| formula | symmetry | system | theory | remark | result |
|---|---|---|---|---|---|
| reaction MoOF4(g) + 2 H2O(g) → Mo(s) + 3/2 O2(g) + 4 HF(g) | - | - | ωB97M(2) with measured sublimation enthalpies | the same calculation in ωB97M-V missed its lab check | ΔHr at 298 K 7.55 eV |
| sapphire (aluminum(III) oxide) | - | defect pair of an interstitial hydrogen atom and fluorine incorporated on the oxygen sublattice, charge +1, spin 1/2, about C1 symmetry, nucleus: O with 4 Al at 1.86 to 2.00 Å and 1 H at 2.00 Å, 2.0 Å from the atom with the most spin | PBEsol on HSE06 geometries | this charge is never the stable one | ¹⁷O hyperfine coupling (Axx + Ayy + Azz)/3 -45.0 MHz; electron–nuclear dipolar coupling constant T for ¹⁷O (A∥ = A_iso + 2T) -12.4 MHz; ¹⁷O quadrupole coupling constant 2.03 MHz; net spin within the atom's Voronoi cell 0.072 electrons |
| GaAs (gallium monoarsenide) | - | gadolinium incorporated on the gallium sublattice, neutral, 1e20 defects/cm³ | HSE06 (partly with r²SCAN force constants) + T-matrix and Boltzmann transport | the same calculation in r2SCAN missed its lab check; from a small supercell, whose images affect the defect strongly | κL at 200 K 27.7 W/m-K; κL at 400 K 16.6 W/m-K; κL at 600 K 11.9 W/m-K |
| clean (111) surface of iridium | - | C atom (bonded to 2 C and N, and to Ir of the surface) of intact adsorbed aniline, coverage 0.98 per nm² | PBEsol ΔSCF on r²SCAN+rVV10 geometries | not checked against measurements | core-level C 1s binding-energy shift (relative to C bonded to N and 2 C in gaseous aniline, after adding the adsorbate-free surface's work function) 0.11 eV |
| the reaction O2* → 2 O* on Ru(0001) precovered with 1.9 (Cp) per nm² | - | 1.59 nm² cell | RPBE//rev-vdW-DF2 | an adsorbed state may be short-lived; the saddle is mainly another motion than the bond's breaking | activation energy from the adsorbed reactant 0.18 eV |
| diffusion of the interstitial H along the Σ3 (111)[1-10] symmetric tilt grain boundary in CsCl-type NiAl | - | - | PBEsol | not checked against measurements | migration barrier Em, [11̄0] direction 0.83 eV; migration barrier Em, [112̄] direction 0.83 eV; lowest-direction migration energy relative to bulk 0.27 eV; migration barrier in the easiest direction minus the bulk's, plus the segregation energy -0.35 eV |
| Al(CH3)3 on a clean Cu(110) slab | - | coverage 0.93 per nm², intact | rev-vdW-DF2 | the same calculation in r2SCAN+rVV10 missed its lab check; counts from the monomer, though the vapour can be largely dimers | ΔE_ads (negative means binding) -1.37 eV |
| O vacancy in a stack of monoclinic HfO₂(001) sandwiched between TaC(001) electrodes | - | 6.3 Å from the electrode's outer plane at interface 2, in the monoclinic HfO2, at a site bonded to 3 Hf, 7.5×10¹³ per cm² | LAK | one site in one model | charge state adopted at the electrode's Fermi energy 0.00 e; electron transfer to the electrode from the defect (QTAIM/Bader), number of electrons 0.00 |
| amorphous WO₃ slab model of tungsten native oxide with 4.1 OH/nm² relative to an amorphous HfO₂ slab with 6.7 OH/nm² | - | initial uptake of tetrakis(dimethylamido)hafnium with no inhibitor, precursor at 10 Pa | transition-state theory on HSE06-D3(BJ)//r²SCAN+rVV10 (no better than guessing on published processes) | r2SCAN+rVV10 missed its lab check on sticking probabilities; first steps on ideal surfaces, not a film's selectivity; one patch of a glass that a learned potential made; this approach missed its lab check on selectivity; uptake on oxidised W may be too high | log₁₀ of the uptake-rate ratio of oxidized W to HfO₂ at 150 °C 0.0; log₁₀ of the uptake-rate ratio of oxidized W to HfO₂ at 250 °C 0.0; log₁₀ of the uptake-rate ratio of oxidized W to HfO₂ at 350 °C 0.0 |
| tetragonal Al₂BLaRu₂ | P4/mmm | r2SCAN structure | LAK + Boltzmann transport with a constant mean free path | not checked against measurements | transverse Lorentz-force magnetoresistance Δρ/ρ (mean over three axes, B × MFP = 100 T nm) 1.5 %; transverse Lorentz-force magnetoresistance Δρ/ρ (mean over three axes, B × MFP = 1000 T nm) 56 %; longitudinal orbital MR (three-axis average, field × mean free path = 100 T nm) 0.47 %; longitudinal orbital MR (three-axis average, field × mean free path = 1000 T nm) 13 % |
| amorphous Ta2O5 with 4.7 OH per nm², carrying the product of O-H* + Ru(dmbd)(CO)3 → O-Ru(CO)3(dmbd·H)* | - | reaction Ru(CO)3(dmbd·H)* + H2 → RuH(CO)3* + dmbd·H2, 1.27 nm² cell, gas at 10 Pa | transition-state theory on optB88-vdW//r²SCAN+rVV10 | not checked against measurements; a higher saddle may lie on the way; one patch of a glass that a learned potential made; the precursor's own reaction is doubtful; the slab has a lower form | lg(r_net / s⁻¹) per site, competing pathways excluded, T = 150 °C -5.4; lg(r_net / s⁻¹) per site, competing pathways excluded, T = 250 °C -3.8; lg(r_net / s⁻¹) per site, competing pathways excluded, T = 350 °C -2.7; lg(r_net / s⁻¹) per site, competing pathways excluded, T = 450 °C -1.9 |
| Pca2₁ ZrO₂ with 3.12% Ca on cation sites, compensated by vacancies on 1.56% of O sites | - | (001) film at -3% biaxial strain, one quasi-random Zr31CaO63 cell, single domain, axis 1 the long one and 3 along the polarization as counted from fluorite | PBEsol | not checked against measurements | C11 428 GPa; C22 359 GPa; C33 401 GPa; C23 154 GPa; C13 146 GPa; C12 212 GPa |
| H-terminated Si(100)-(2×1) (initially one H per dimer atom) with 0.8 H atoms per nm² replaced by Cl | - | recoil ejection of SiCl from the surface, kick along the outward normal to the group SiCl as a whole, which has 3 Si-Si bonds to the surface and whose Si lies 1.94 Å below the highest atom, 1.18 nm² cell at 0 K, one trajectory after a recoil of 9.692 eV | r²SCAN molecular dynamics | - | force pulling the SiCl fragment back toward the surface at 116.77 fs 0.67 eV/Å; force pulling the SiCl fragment back toward the surface at 149.77 fs 0.39 eV/Å |
| 2,2,6,6-tetramethyl-3,5-heptanedione (enol) adsorbed on α-cristobalite SiO2(101) with 2.4 OSiMe3 and 2.4 OH per nm² | - | coverage 0.61 per nm², intact | r²SCAN+rVV10 | one of several forms of this termination | net atoms-in-molecules (Bader) charge on the adsorbate 0.02 e; adsorption-induced vacuum level shift -0.63 eV |
| the gas-phase dissociative ionization e⁻ + Rh(C5Me5)(CO) → Rh(C5Me5)⁺ + CO + 2 e⁻ | - | - | B2GP-PLYP-D3(BJ)//ωB97X-D3(BJ) | not checked against measurements; a ground state's spin is unsure | thermodynamic threshold (T = 0 K) 7.96 eV |
| bare (0001)-oriented β-Si₃N₄ surface | - | band of the antisymmetric deformation of CH3 bonded to C (mixed with the antisymmetric deformation of CH3 bonded to N; scissor of CH2 bonded to C and N; 10 modes per cell) at the reacting site after the step Hf(NEtMe)4 → Hf(NEtMe)3* + NEtMe*, 1.5 nm² cell | rev-vdW-DF2 | such values missed their lab check in r2SCAN+rVV10; the product may have lower forms | intensity-weighted average harmonic wavenumber 1424 cm^-1 |